First-principles data

- Sn2GeSi11 [Cm, #8], neutral Si-site vacancy (site 7 of 11), supercell size: 42 atoms, reference: pure elements: DFT-HSE06 (remark: doubtful: it includes the strain energy of another functional's geometry) formation energy 3.98 eV
- Mg2Zn2S3Se [R3m]: MN12-SX computed largest energy gap near the Fermi level 2.997 eV, computed energy gap between occupied and unoccupied states 2.997 eV